First-principles data

NbSnS2 in #194 was studied in rSCAN, where its calculated bandgap equals 0.0 eV.